First-principles data

AgNiF3 (Pnma) was studied in DFT (r2SCAN), where its theoretical minimum direct band gap equals 2.12 eV. Within hybrid DFT (HSE06), ScCrO4 (I41/amd) is found to have a theoretical minimum direct band gap of 1.25 eV, a density of 3.85 g/cc and a signed distance to the hull of all other phases (positive above) of 101 meV per atom.